When Hf$_{3}$Ti$_{2}$W in Cmmm is calculated with r²SCAN, the mean distance from Hf to its 12 nearest neighbours is 3.059 Å.